Formula, Symmetry, System, Theory, Remark, Result
Sr2NH, R-3m, holes, HSE06 with spin–orbit coupling, "The holes are so heavy that they may hop rather than move in bands, which the calculation assumes", Seebeck coefficient S at T = 900 K and doping concentration 1e+18 cm⁻³ 979 uV/K; Seebeck coefficient S at T = 900 K and doping concentration 1e+19 cm⁻³ 782 uV/K; Seebeck coefficient S at T = 900 K and doping concentration 1e+20 cm⁻³ 583 uV/K; Seebeck coefficient S at T = 900 K and doping concentration 1e+21 cm⁻³ 385 uV/K
Sc2Ba3O5S, P4/mmm, electron carriers, r²SCAN with spin–orbit coupling, -, Seebeck coefficient S at T = 900 K and doping concentration 1e+18 cm⁻³ -613 uV/K; Seebeck coefficient S at T = 900 K and doping concentration 1e+19 cm⁻³ -416 uV/K; Seebeck coefficient S at T = 900 K and doping concentration 1e+20 cm⁻³ -229 uV/K; Seebeck coefficient S at T = 900 K and doping concentration 1e+21 cm⁻³ -83 uV/K
MgBaSi, P4/nmm, hole-type charge carriers, HSE06 with spin–orbit coupling, -, Seebeck coefficient S at T = 900 K and doping concentration 1e+18 cm⁻³ 28 uV/K; Seebeck coefficient S at T = 900 K and doping concentration 1e+19 cm⁻³ 30 uV/K; Seebeck coefficient S at T = 900 K and doping concentration 1e+20 cm⁻³ 40 uV/K; Seebeck coefficient S at T = 900 K and doping concentration 1e+21 cm⁻³ 49 uV/K
BiAsSe3, R3m, electron carriers, r²SCAN with spin–orbit coupling, "The undoped crystal's own electrons and holes change the coefficient by 10 μV/K or more up to 10¹⁸ per cm³ at 600 K and up to 10¹⁹ at 900 K, and the second set's often at heavier doping and lower temperature too. Those values hang on the gap, and on giving electrons and holes the same relaxation time. r2SCAN usually makes a gap too narrow. HSE06 gives these bands a gap of 0.46 eV", Seebeck coefficient S at T = 900 K and doping concentration 1e+18 cm⁻³ -60 uV/K; Seebeck coefficient S at T = 900 K and doping concentration 1e+19 cm⁻³ -167 uV/K; Seebeck coefficient S at T = 900 K and doping concentration 1e+20 cm⁻³ -168 uV/K
La2O(CN2)2, C2/c, electrons, r²SCAN with spin–orbit coupling, -, Seebeck coefficient S at T = 900 K and doping concentration 1e+18 cm⁻³ -760 uV/K; Seebeck coefficient S at T = 900 K and doping concentration 1e+19 cm⁻³ -561 uV/K; Seebeck coefficient S at T = 900 K and doping concentration 1e+20 cm⁻³ -364 uV/K; Seebeck coefficient S at T = 900 K and doping concentration 1e+21 cm⁻³ -170 uV/K
half-Heusler MgLiAs, -, electron carriers, HSE06 with spin–orbit coupling, -, Seebeck coefficient S at T = 900 K and doping concentration 1e+18 cm⁻³ -582 uV/K; Seebeck coefficient S at T = 900 K and doping concentration 1e+19 cm⁻³ -384 uV/K; Seebeck coefficient S at T = 900 K and doping concentration 1e+20 cm⁻³ -196 uV/K; Seebeck coefficient S at T = 900 K and doping concentration 1e+21 cm⁻³ -64 uV/K
AlInO3, Pnma, electron carriers, HSE06 with spin–orbit coupling, -, Seebeck coefficient S at T = 900 K and doping concentration 1e+18 cm⁻³ -484 uV/K; Seebeck coefficient S at T = 900 K and doping concentration 1e+19 cm⁻³ -290 uV/K; Seebeck coefficient S at T = 900 K and doping concentration 1e+20 cm⁻³ -119 uV/K
C10H8AgN3O2, P2/c, hole-type charge carriers, r²SCAN with spin–orbit coupling, "The undoped crystal's own electrons and holes change the coefficient by 10 μV/K or more up to 10¹⁹ per cm³ at 900 K, and the second set's often at heavier doping and lower temperature too. Those values hang on the gap, and on giving electrons and holes the same relaxation time. r2SCAN usually makes a gap too narrow. HSE06 gives these bands a gap of 2.16 eV", Seebeck coefficient S at T = 900 K and doping concentration 1e+18 cm⁻³ 423 uV/K; Seebeck coefficient S at T = 900 K and doping concentration 1e+19 cm⁻³ 554 uV/K; Seebeck coefficient S at T = 900 K and doping concentration 1e+20 cm⁻³ 369 uV/K; Seebeck coefficient S at T = 900 K and doping concentration 1e+21 cm⁻³ 166 uV/K
Ag3SeO3F3, R3, hole-type charge carriers, HSE06 with spin–orbit coupling, -, Seebeck coefficient S at T = 900 K and doping concentration 1e+18 cm⁻³ -414 uV/K; Seebeck coefficient S at T = 900 K and doping concentration 1e+19 cm⁻³ 454 uV/K; Seebeck coefficient S at T = 900 K and doping concentration 1e+20 cm⁻³ 439 uV/K; Seebeck coefficient S at T = 900 K and doping concentration 1e+21 cm⁻³ 242 uV/K
Al2(SO4)(OH)3Cl·6H2O, C2/c, electron carriers, r²SCAN with spin–orbit coupling, -, Seebeck coefficient S at T = 900 K and doping concentration 1e+18 cm⁻³ -549 uV/K; Seebeck coefficient S at T = 900 K and doping concentration 1e+19 cm⁻³ -352 uV/K; Seebeck coefficient S at T = 900 K and doping concentration 1e+20 cm⁻³ -168 uV/K
Cd2SnO4 (cadmium stannate), Pbam, hole-type charge carriers, r²SCAN with spin–orbit coupling, "The undoped crystal's own electrons and holes change the coefficient by 10 μV/K or more up to 10¹⁸ per cm³ at 900 K, and the second set's often at heavier doping and lower temperature too. Those values hang on the gap, and on giving electrons and holes the same relaxation time. r2SCAN usually makes a gap too narrow. HSE06 gives these bands a gap of 2.05 eV", Seebeck coefficient S at T = 900 K and doping concentration 1e+18 cm⁻³ 486 uV/K; Seebeck coefficient S at T = 900 K and doping concentration 1e+19 cm⁻³ 643 uV/K; Seebeck coefficient S at T = 900 K and doping concentration 1e+20 cm⁻³ 450 uV/K; Seebeck coefficient S at T = 900 K and doping concentration 1e+21 cm⁻³ 252 uV/K
CaTe2F10, C2/c, electrons, HSE06 with spin–orbit coupling, -, Seebeck coefficient S at T = 900 K and doping concentration 1e+18 cm⁻³ -754 uV/K; Seebeck coefficient S at T = 900 K and doping concentration 1e+19 cm⁻³ -556 uV/K; Seebeck coefficient S at T = 900 K and doping concentration 1e+20 cm⁻³ -358 uV/K; Seebeck coefficient S at T = 900 K and doping concentration 1e+21 cm⁻³ -164 uV/K